First-principles data

Compound & Symmetry & System & Theory & Surface energy γ [J m-2] \\
\hline
hexagonal ScTaFe4 (11-20) & P-6m2, hexagonal & - & r²SCAN & 2.55 \\
Cs2TeO4 & Pnma & (013) surface & r²SCAN & 0.22 \\